Calculations on a (110) slab of monoclinic Mn$_4$Nb$_3$Si$_4$Zr (space group Pm) with r²SCAN yield a surface energy γ of 2.4 J/m^2. With r2SCAN+rVV10, we obtain for a (010) slab of monoclinic CsEuF$_7$Y (space group Cm) a surface energy γ of 1.0 J/m^2. Calculations on BaYNiO4 (space group P4/nmm, #129) with r2SCAN+U yield an E$_{form}$ of -2.6 eV atom⁻¹. Calculations on rhombohedral Hf$_2$O$_6$PbSr (space group R3) with r²SCAN yield a theoretical density of 8.95 g/cm³, an energy above the lowest-energy combination of other phases of 15 meV atom⁻¹ and a cohesive energy per atom of 6.64 eV atom⁻¹. Calculations on triclinic OSeTe (space group P-1) with r2SCAN+rVV10 yield an average volume per atom of 23 Å³/atom. With r²SCAN, we obtain for a (310) slab of tetragonal Al$_2$GaMnTi$_4$ (space group P4/mmm) a surface energy γ of 2.0 J/m^2. With HSE, we obtain for hexagonal FeN$_2$W (space group P6$_3$/mmc) a calculated E$_g$ of 0.6 eV. With r²SCAN, we obtain for BaMg2In2N4 (space group P3m1) a magnetic moment of 0.0 μB/atom. Calculations on trigonal Ge$_3$Ni (space group P-3m1) with r²SCAN yield an average volume per atom of 18 Å³/atom. With r2SCAN+U, we obtain for Gd2VO5 (space group P21/m) a theoretical density of 6.76 g/cm³ and an energy above the lowest-energy combination of other phases of 11 meV atom⁻¹. Calculations on tetragonal B$_3$CoFe$_4$ (space group I4/mcm) with GGA-PBEsol yield a maximum on-site magnetic moment of 1.67 Bohr magnetons, a magnetization of 1.25 T, an absolute spin polarisation at the Fermi level of 38 % and an energy advantage of parallel spin alignment over the best alternative arrangement of 26 meV per magnetic atom. Calculations on orthorhombic B$_4$FeLa$_2$Rh$_4$ (space group Fmmm) with GGA-PBEsol yield a magnetic moment of 0.0 μB/atom.